Calculated properties

Na3NiO2 (space group P42/mnm) / DFT (PBEsol) / volume: 15.3 Å³/atom
Hg4MgS5 (space group P63mc) / r²SCAN-L (remark: doubtful: it includes the strain energy of another functional's geometry) / energy relative to the P3m1 order with 20% unlike pairs: 0.542 meV/atom